Computed values

clean Ru(0001) surface versus an a-SiO2 surface with 4.1 OH groups per nm², initial uptake of tricarbonyl(1,3-cyclohexadiene)ruthenium after the inhibitor butanal (100 Pa; a layer with a one-molecule gap in each cell wherever it stays), p_precursor = 10 Pa by transition-state theory on optB88-vdW//r²SCAN+rVV10 (no better than guessing on published processes) (remark: r2SCAN+rVV10 missed its lab check on sticking probabilities; first steps on ideal surfaces, not a film's selectivity; one patch of a glass that a learned potential made; the limits are for a further step that takes 1 s or no time; the slab has a lower form; this approach missed its lab check on selectivity; uptake on Ru(0001) may be too high; uptake on SiO2 may be too low) → minimum log10 ratio of the uptake rate on Ru(0001) to that on SiO2 at 150 °C -5.5, minimum log10 ratio of the uptake rate on Ru(0001) to that on SiO2 at 250 °C -4.7, minimum log10 ratio of the uptake rate on Ru(0001) to that on SiO2 at 350 °C -4.0, maximum log10 ratio of uptake rates, Ru(0001) over SiO2, at 150 °C (upper bound) 3.0, maximum log10 ratio of uptake rates, Ru(0001) over SiO2, at 250 °C (upper bound) 3.8, maximum log10 ratio of uptake rates, Ru(0001) over SiO2, at 350 °C (upper bound) 2.9